Simulation summary

NbInSi in P4/nmm; r2SCAN meta-GGA; calculated density: 6.96 g/cc; E_coh: 4.64 eV/atom; total DOS at the Fermi energy: 0.60 per eV per atom